Cs2NaZnF6 (Fm-3m) / OFR2 / volume per atom: 16.1 Å³/atom